Rh(C₂H₄)₂/Rh(100) / r²SCAN+rVV10//rev-vdW-DF2 (remark: the same calculation in rev-vdW-DF2 missed its lab check) / formation energy (against Rh(s), CH4(g) and H2(g)): 2.63 eV
H adatom on Ru(0001) precovered with 23.6 B atoms per nm², cell cross-section 1.02 nm^2 / optB88-vdW//rev-vdW-DF2 (remark: the same calculation in rev-vdW-DF2 missed its lab check on clean surfaces; the layer has a lower arrangement that the search missed; the search may have missed a lower arrangement of the layer) / formation energy (against H2(g)): -0.56 eV / change in adsorption energy from the clean surface (positive if weaker): 0.00 eV
interstitial O atom close to the interface between SiO₂ and 4H-SiC(112̄0), 1.7 Å into the 4H-SiC from interface 2, bonded to 3 Si at charge +2, bonded to 1 C + 1 Si at charge -2, Fermi level at the VBM of 4H-SiC, against O2 molecules / r2SCAN (remark: one site in one model; includes a wider rearrangement of the stack; not checked against measurements) / formation energy (charge -1): 0.96 eV / formation energy (charge -2): 3.51 eV
Ir(CO)/Ir(100) / rev-vdW-DF2 (remark: this method missed its lab check) / formation energy (against Ir(s), CH4(g), H2O(g) and H2(g)): 1.41 eV